Simulation summary

With PBEsol, we obtain for LiNbPt2 (space group P4/mmm, No. 123) ((001) in-plane biaxial strain of +2%) a density of states within about 0.2 eV of the Fermi energy of 0.602 states/eV per atom, an average v_F of 5.382 10⁵ m/s, a strain energy of 7.929 meV/atom and an avg. in-plane stress (+ = tension) of 4.081 GPa.
Calculations on LaCoZn3 (space group Pm-3m) (at 5 GPa) with SCAN yield a density of states within about 0.2 eV of the Fermi energy of 0.609 states/eV per atom, a near-E_F spin polarization of -3.20 % and a largest local magnetic moment (spin contribution) of 0.942 Bohr magnetons.
Calculations on ordered Hf0.5Ti0.5As0.5P0.5 (space group P6_3mc, No. 186) with OFR2 yield a density of states within about 0.2 eV of the Fermi energy of 0.306 states/eV per atom.
With LDA, we obtain for RuZn7 (space group Fm-3m, No. 225) a density of states within about 0.2 eV of the Fermi energy of 0.486 states/eV per atom.